Simulation summary

[DFT (r2SCAN)] Zn2InPN4 in Pmn21, orthorhombic (remark: signs depend on the cell's orientation): ionic Pockels coefficient r33 = 0.34 pm/V, ionic Pockels coefficient r51 = -0.05 pm/V, ionic Pockels coefficient r23 = -0.44 pm/V, ionic Pockels coefficient r13 = -0.42 pm/V, ionic Pockels coefficient r42 = -0.11 pm/V
[DFT (r2SCAN)] CaBiGaB2O7 in Cmm2, orthorhombic (remark: signs depend on the cell's orientation): ionic Pockels coefficient r51 = -5.16 pm/V, ionic Pockels coefficient r13 = -2.21 pm/V, ionic Pockels coefficient r42 = 0.79 pm/V, ionic Pockels coefficient r23 = 0.53 pm/V, ionic Pockels coefficient r33 = -0.33 pm/V
[r²SCAN and r²SCAN+rVV10] 6H-CdI2 in P3m1, trigonal (remark: signs depend on the cell's orientation): ionic Pockels coefficient r51 = 0.11 pm/V, ionic Pockels coefficient r33 = 0.10 pm/V, ionic Pockels coefficient r13 = 0.03 pm/V, ionic Pockels coefficient r22 = 0.06 pm/V
[DFT (r2SCAN)] SrMg2Al2N4 in Cm (remark: signs depend on the cell's orientation): ionic Pockels coefficient r62 = 1.07 pm/V, ionic Pockels coefficient r21 = 0.29 pm/V, ionic Pockels coefficient r11 = -0.61 pm/V, ionic Pockels coefficient r31 = -0.44 pm/V, ionic Pockels coefficient r53 = -0.21 pm/V, ionic Pockels coefficient r51 = 0.36 pm/V
[DFT (r2SCAN)] defect chalcopyrite HgAl2Se4 (remark: signs depend on the cell's orientation): ionic Pockels coefficient r41 = -2.36 pm/V, ionic Pockels coefficient r63 = -2.12 pm/V, ionic Pockels coefficient r51 = 0.29 pm/V, ionic Pockels coefficient r13 = -0.01 pm/V
[r²SCAN and r²SCAN+rVV10] Ba4BiSbO in I4mm, tetragonal (remark: signs depend on the cell's orientation): ionic Pockels coefficient r33 = -2.00 pm/V, ionic Pockels coefficient r51 = 3.02 pm/V, ionic Pockels coefficient r13 = 2.08 pm/V